Ti-Nb-Sn compound Ti3Nb2Sn3 in P63/mcm, He in an interstitial position (He(i)); DFT (LDA); He–host binding energy for a single guest atom -1.13 eV; partial atomic volume of a single added He atom 4.1 Å³; total magnetic moment of the cell with one extra He atom relative to the pristine cell 0.00 μ_B